First-principles data

At the AM05 level, famatinite-type AsCu3Se4 shows an electronic DOS in a window of about ±0.4 eV centered on the Fermi energy of 0.385 states/eV per atom.